r²SCAN gives O substituting for N in MoN (P63/mmc) (6.25% O) a density of states within about 0.4 eV of the Fermi level of 0.434 states/eV per atom.
GGA-PBEsol predicts that a neutral native S interstitial in rhombohedral Cr3Cu2SbS8 (R-3m, #166) (28-atom simulation cell) has a density of states within about 0.4 eV of the Fermi level of 0.295 states/eV per atom, a spin polarisation near the Fermi level of 45.50 %, a net spin moment of the cell of 15.61 μB and a largest spin moment on one atom of 2.577 μB.
DFT-LDA gives rhombohedral Pt6Sr2BSb (R-3m, #166) a density of states within about 0.4 eV of the Fermi level of 0.322 states/eV per atom.
r²SCAN gives Al-site Cr in cubic Fe3Al (triiron aluminide) (Fm-3m, #225) (1 out of 8) (remark: doubtful) a density of states within about 0.4 eV of the Fermi level of 0.744 states/eV per atom, a spin polarisation near the Fermi level of -49.27 %, a net spin moment of the cell of 57.21 μB and a largest spin moment on one atom of 2.685 μB.